Calculated properties

At the PBE level, the neutral oxygen vacancy (site 2 of 6) in Ga3InO6 [Cm, No. 8] (supercell of 30 atoms) shows an average outward relaxation of the first-neighbor shell around the defect of -0.057 Å and a greatest distance moved by any host atom of 0.243 Å.
According to r2SCAN, the neutral gallium vacancy in B2 GaRu [Pm-3m, No. 221] (supercell of 32 atoms) has an average outward relaxation of the first-neighbor shell around the defect of 0.003 Å and a greatest distance moved by any host atom of 0.053 Å.
According to PBE, the neutral nitrogen vacancy (site 2 of 6) in AlGa5N6 [Cm, No. 8] (supercell of 24 atoms) has an average outward relaxation of the first-neighbor shell around the defect of -0.059 Å and a greatest distance moved by any host atom of 0.063 Å.
According to PBE+D3(BJ), a neutral W vacancy (site 2 of 3) in W3MoS8 [Pmm2] (24-atom cell) has an average outward relaxation of the first-neighbor shell around the defect of 0.000 Å and a greatest distance moved by any host atom of 0.080 Å.
According to PBE, a neutral Se-on-S antisite (site 4 of 4) in In8TeSeS6 [Cm] (32-atom cell) has an average outward relaxation of the first-neighbor shell around the defect of 0.062 Å and a greatest distance moved by any host atom of 0.120 Å.
At the PBEsol level, the neutral indium vacancy (next to 4 Sb) in AsIn3Sb2 [I-4m2, No. 119] (supercell of 30 atoms) shows an average outward relaxation of the first-neighbor shell around the defect of -0.521 Å and a greatest distance moved by any host atom of 0.538 Å.
At the PBE level, the neutral lithium vacancy (site 1 of 2) in Li2NbO6Ta [R3, No. 146] (supercell of 40 atoms) shows an average outward relaxation of the first-neighbor shell around the defect of 0.088 Å and a greatest distance moved by any host atom of 0.212 Å.
At the r2SCAN level, the neutral iron vacancy in pyrite FeS2 (supercell of 24 atoms) shows an average outward relaxation of the first-neighbor shell around the defect of 0.072 Å and a greatest distance moved by any host atom of 0.074 Å.
According to r2SCAN, the neutral oxygen vacancy (next to 1 Al and 2 Ga) in Al2Ga2GeO8 [C2/m, No. 12] (supercell of 39 atoms) has an average outward relaxation of the first-neighbor shell around the defect of -0.082 Å and a greatest distance moved by any host atom of 0.244 Å.
At the PBEsol level, a neutral Hf vacancy (site 1 of 2) in Hf2GeSiO8 [I-4m2] (36-atom cell) (remark: doubtful: the cell, or its vacuum, may be too small for this result) shows an average outward relaxation of the first-neighbor shell around the defect of 0.249 Å and a greatest distance moved by any host atom of 0.398 Å.
At the r2SCAN level, a neutral nitrogen-on-carbon antisite defect in CNTaTi [R3m, No. 160] (supercell of 28 atoms) shows an average outward relaxation of the first-neighbor shell around the defect of 0.025 Å and a greatest distance moved by any host atom of 0.035 Å.
According to PBEsol, the neutral aluminum vacancy (next to 11 Al, 2 Cu, 1 Pt and 1 Ru) in Al8Cu2PtRu [C222, No. 21] (supercell of 36 atoms) has an average outward relaxation of the first-neighbor shell around the defect of -0.020 Å and a greatest distance moved by any host atom of 0.261 Å.
At the PBE level, the neutral chlorine vacancy in Cl4Cs2Pd [P4/mmm, No. 123] (supercell of 28 atoms) shows an average outward relaxation of the first-neighbor shell around the defect of 0.186 Å and a greatest distance moved by any host atom of 0.312 Å.
At the r2SCAN level, a neutral scandium-on-calcium antisite defect in CaPt4Sc [F-43m, No. 216] (supercell of 24 atoms) shows an average outward relaxation of the first-neighbor shell around the defect of -0.026 Å and a greatest distance moved by any host atom of 0.342 Å.
According to PBE, the neutral cesium vacancy in Cl6Cs2Pt [Fm-3m, No. 225] (supercell of 36 atoms) has an average outward relaxation of the first-neighbor shell around the defect of 0.059 Å and a greatest distance moved by any host atom of 0.070 Å.
According to PBE, the neutral nitrogen vacancy (site 3 of 3) in In2N5Sc3 [R-3m, No. 166] (supercell of 30 atoms) has an average outward relaxation of the first-neighbor shell around the defect of 0.100 Å and a greatest distance moved by any host atom of 0.105 Å.